Simulation summary

1. Si<sub>15</sub>C<sub>16</sub>P (I-43m): r2SCAN meta-GGA net magnetization 0.00 μB/atom
2. Mg<sub>3</sub>B<sub>4</sub>O (P3m1): r2SCAN meta-GGA net magnetization 0.00 μB/atom
3. KSr2P (R-3m): r2SCAN meta-GGA net magnetization 0.00 μB/atom
4. Y3Ni2Be2Si4 (Immm): r2SCAN meta-GGA net magnetization 0.00 μB/atom
5. BaNi<sub>2</sub>Ge (P6<sub>3</sub>/mmc): r2SCAN meta-GGA net magnetization 0.00 μB/atom
6. CaTa<sub>2</sub>O<sub>6</sub> (calcium metatantalate) (Pbcn): r2SCAN meta-GGA net magnetization 0.00 μB/atom
7. HfTiCoCu (F-43m): r2SCAN meta-GGA net magnetization 0.02 μB/atom
8. Te<sub>3</sub>Se<sub>3</sub> (R-3): r2SCAN+rVV10 net magnetization 0.00 μB/atom
9. MgC<sub>2</sub> (magnesium acetylide) (P-6m2): r2SCAN meta-GGA net magnetization 0.00 μB/atom
10. K<sub>3</sub>SrSi<sub>8</sub> (P-3m1): r2SCAN meta-GGA net magnetization 0.00 μB/atom
11. YTh<sub>5</sub>N<sub>4</sub> (P-3m1): r2SCAN meta-GGA net magnetization 0.00 μB/atom
12. LiBaN (P4/nmm): r2SCAN+rVV10 net magnetization 0.00 μB/atom
13. In<sub>2</sub>WN<sub>4</sub> (I-42d): r2SCAN+rVV10 net magnetization 0.00 μB/atom
14. FeB4O7 (Cmcm): r2SCAN+U net magnetization 0.00 μB/atom
15. Cu<sub>3</sub>Co<sub>2</sub>AlO<sub>6</sub> (P-3m1): r2SCAN+U net magnetization 0.00 μB/atom
16. Ag<sub>5</sub>Ni<sub>2</sub>V<sub>3</sub>O<sub>12</sub> (C2): r2SCAN+U net magnetization 0.00 μB/atom
17. Zn<sub>2</sub>TiSnN<sub>4</sub> (Pmn2<sub>1</sub>): r2SCAN meta-GGA net magnetization 0.00 μB/atom
18. TiAuIn (F-43m): r2SCAN meta-GGA net magnetization 0.00 μB/atom
19. Ti<sub>2</sub>Ta<sub>2</sub>WN<sub>6</sub> (C2/m): GGA-PBEsol net magnetization 0.00 μB/atom
20. CaTaN2 (R-3m): GGA-PBEsol net magnetization 0.00 μB/atom
21. B1 calcium polonide: HSE06 hybrid DFT net magnetization 0.00 μB/atom
22. Tm<sub>4</sub>As<sub>3</sub>S<sub>3</sub> (P4mm): r2SCAN meta-GGA (remark: 4f moments left out) net magnetization 0.00 μB/atom
23. Ga<sub>2</sub>AlAs<sub>3</sub> (P3m1): HSEsol net magnetization 0.00 μB/atom
24. Ta4CN (P-3m1): r2SCAN meta-GGA net magnetization 0.00 μB/atom